{"compound": "isolated neutral S–Ca atom pair", "system": "lowest-energy state found, zero impact parameter, as a function of c.m. collision energy", "method": "scalar-relativistic r²SCAN", "remark": "not checked against measurements", "minimum interatomic separation R_min in a collision at 1000 eV [angstrom]": 0.4492, "minimum interatomic separation R_min in a collision at 3000 eV [angstrom]": 0.2908}